Simulation summary

At the DFT-r2SCAN level, Y₂Ni₄ZnSi₃ (space group P4̄m2) shows a formation energy of -0.76 eV per atom.